| compound | case | theory | remark | result |
|---|---|---|---|---|
| RhCl(PF3)2* → RhCl(PF3)* + PF3* on Rh(211) precovered with 7.9 O atoms/nm² | 1.78 nm² cell | harmonic transition-state theory on r2SCAN+rVV10//rev-vdW-DF2 | the same calculation in rev-vdW-DF2 missed its lab check on clean surfaces' barriers; the surface itself rearranges; the layer rearranges into a higher form than its reference, and a lower one may exist; it may split as it lands; the barrier may be far too high, as the path may not begin at the reactant's lowest pose; the slab's lower magnetic state isn't used; may be too fast, as any rise to the separated fragments isn't counted | log10(k1/s⁻¹), forward step, T = 200 °C 9.8; log10(k1/s⁻¹), forward step, T = 300 °C 10.2; log10(k1/s⁻¹), forward step, T = 400 °C 10.5 |
| step MoCl4* + H* → MoCl3* + HCl* on Mo(321) with a preadsorbed H coverage of 10.8 nm⁻² | 1.11 nm² cell | harmonic transition-state theory on rev-vdW-DF2 | this method missed its lab check on clean surfaces' barriers; an adsorbed state may be short-lived; it may split as it lands; the layer rearranges into a higher form than its reference, and a lower one may exist; only an estimate, as no saddle converged; may be too fast, as any rise to the separated fragments isn't counted | log10 of the forward rate coefficient in s⁻¹ per surface site at 200 °C, for unit coverages of the reactants -7.8; log10 of the forward rate coefficient in s⁻¹ per surface site at 300 °C, for unit coverages of the reactants -3.9; log10 of the forward rate coefficient in s⁻¹ per surface site at 400 °C, for unit coverages of the reactants -1.2 |
| CH3CH(CH3)OH* → CH3C(CH3)OH* + H* on Ru(0001) already carrying 11.8 × 10¹⁴ F adatoms/cm² | 1.02 nm² cell | harmonic transition-state theory on r2SCAN+rVV10//rev-vdW-DF2 | the same calculation in rev-vdW-DF2 missed its lab check on clean surfaces' barriers; the barrier may be too high, as the path starts above the reactants' lowest state; the barrier may be too low, as DFT didn't follow the whole path; may be too fast, as any rise to the separated fragments isn't counted | log10(k1/s⁻¹), forward step, T = 200 °C 1.2; log10(k1/s⁻¹), forward step, T = 300 °C 3.3; log10(k1/s⁻¹), forward step, T = 400 °C 4.7 |
| H2(a) → 2 H(a) step on a Mo5Si3(110) slab with Si termination | - | harmonic transition-state theory on rev-vdW-DF2 | this method missed its lab check on barriers; the path may rise further; probably too high; only an estimate, as no saddle converged | log10(k1/s⁻¹), forward step, T = 200 °C 10.6; log10(k1/s⁻¹), forward step, T = 300 °C 10.9; log10(k1/s⁻¹), forward step, T = 400 °C 11.1; log10 of the site-normalized backward rate constant in s⁻¹ at unit coverages, 300 °C 5.6; log10 of the fraction of gas-phase collisions with the surface that lead to reaction at 300 °C -0.6 |
| surface dissociation step RuH(PF3)2* + * → Ru(PF3)2* + H* on Al/Ru-terminated RuAl(110) | - | harmonic transition-state theory on optB88-vdW//rev-vdW-DF2 | the same calculation in rev-vdW-DF2 missed its lab check on barriers; the saddle has no imaginary mode on a rigid slab | log10(k1/s⁻¹), forward step, T = 200 °C 12.4; log10(k1/s⁻¹), forward step, T = 300 °C 12.5; log10(k1/s⁻¹), forward step, T = 400 °C 12.5 |
| the reaction N2H4* → NH2NH* + H* on Ir(111) precovered with 1.9 (Cp) per nm² | 1.61 nm² cell | harmonic transition-state theory on r2SCAN+rVV10//rev-vdW-DF2 | the same calculation in rev-vdW-DF2 missed its lab check on clean surfaces' barriers; the layer has a lower arrangement that the search missed | log10(k1/s⁻¹), forward step, T = 200 °C 5.2; log10(k1/s⁻¹), forward step, T = 300 °C 6.3; log10(k1/s⁻¹), forward step, T = 400 °C 7.2; log10 of the site-normalized backward rate constant in s⁻¹ at unit coverages, 300 °C 3.5 |
| CH4(ads) → CH3(ads) + H(ads) over CH3-precovered (7.8 per nm²) Al/Ir-terminated IrAl(110) | 1.02 nm² cell | harmonic transition-state theory on rev-vdW-DF2 | this method missed its lab check on clean surfaces' barriers; the barrier may be too high, as the path starts above the reactants' lowest state | log10(k1/s⁻¹), forward step, T = 200 °C -9.6; log10(k1/s⁻¹), forward step, T = 300 °C -6.3; log10(k1/s⁻¹), forward step, T = 400 °C -4.0; log10 of the site-normalized backward rate constant in s⁻¹ at unit coverages, 300 °C 8.1; log10 of the probability of reaction per impinging gas molecule at 300 °C, provided the layer does not block it -17.9 |
| adsorbed AlHI → adsorbed AlI + adsorbed H on η2-CuAl(001) with Al/Cu termination, lattice axes labelled so that b < c < a | - | harmonic transition-state theory on rev-vdW-DF2 | this method missed its lab check on barriers | log10(k1/s⁻¹), forward step, T = 200 °C 6.7; log10(k1/s⁻¹), forward step, T = 300 °C 7.9; log10(k1/s⁻¹), forward step, T = 400 °C 8.8; log10 of the site-normalized backward rate constant in s⁻¹ at unit coverages, 300 °C 8.7 |
| the reaction SiH3N(C(CH3)(NCH(CH3)2))(CH(CH3)2)* → SiH2N(C(CH3)(NCH(CH3)2))(CH(CH3)2)* + H* on Si-terminated NiSi2(111) | - | harmonic transition-state theory on rev-vdW-DF2 | this method missed its lab check on barriers; a lower, chelated state may have been missed | log10(k1/s⁻¹), forward step, T = 200 °C 3.3; log10(k1/s⁻¹), forward step, T = 300 °C 4.5; log10(k1/s⁻¹), forward step, T = 400 °C 5.4 |
| formation of cyclo[C(CO)CCHCHCH]* and H* from cyclo[C(CO)CHCHCHCH]* on the Pt(111) facet | - | harmonic transition-state theory on rev-vdW-DF2 | this method missed its lab check on barriers | log10(k1/s⁻¹), forward step, T = 200 °C 0.8; log10(k1/s⁻¹), forward step, T = 300 °C 3.1; log10(k1/s⁻¹), forward step, T = 400 °C 4.8; log10 of the site-normalized backward rate constant in s⁻¹ at unit coverages, 300 °C 6.8; log10 of the fraction of gas-phase collisions with the surface that lead to reaction at 300 °C 0.0 |
| the reaction Al(hfac)I2* → Al(hfac)I* + I* on Al/Cu-terminated θ-CuAl2(101) | hfac: hexafluoroacetylacetonate | harmonic transition-state theory on r2SCAN+rVV10//rev-vdW-DF2 | the same calculation in rev-vdW-DF2 missed its lab check on barriers | log10(k1/s⁻¹), forward step, T = 200 °C 11.1; log10(k1/s⁻¹), forward step, T = 300 °C 11.3; log10(k1/s⁻¹), forward step, T = 400 °C 11.5; log10 of the site-normalized backward rate constant in s⁻¹ at unit coverages, 300 °C 4.2; log10 of the fraction of gas-phase collisions with the surface that lead to reaction at 300 °C 0.0 |
| reaction of adsorbed Ta(CH3O)5(NH2) with adsorbed H to form adsorbed Ta(CH3O)4(NH2) and CH3OH on the N-terminated (10-11) surface of ε-TaN | - | harmonic transition-state theory on r2SCAN+rVV10//rev-vdW-DF2 | the same calculation in rev-vdW-DF2 missed its lab check on barriers | log10 of the forward rate coefficient in s⁻¹ per surface site at 200 °C, for unit coverages of the reactants -7.3; log10 of the forward rate coefficient in s⁻¹ per surface site at 300 °C, for unit coverages of the reactants -3.4; log10 of the forward rate coefficient in s⁻¹ per surface site at 400 °C, for unit coverages of the reactants -0.6 |